Calculated properties

PBEsol predicts that the neutral Ni vacancy (V(Ni)) (site 1 of 2) in Ni2InBiO6 (R3) (40-atom supercell, referenced to the pure elements) (remark: doubtful: the cells may be in different spin or electronic states, so their differences needn't come from the stated change) has a formation energy of 1.75 eV.

mBEEF gives a neutral Ni vacancy in NbFeNiGa (I-4m2) (32-atom cell, from the pure elements) (remark: doubtful: it includes the strain energy of another functional's geometry) a formation energy of 1.45 eV.